DFT results

DFT (r2SCAN) predicts that a neutral In vacancy (site 1 of 6) in In6AlAs4Sb3 [R3m] (42-atom cell) has a mean outward relaxation of the nearest neighbours around the defect of -0.472 Å and a largest host-atom relaxation distance of 0.559 Å.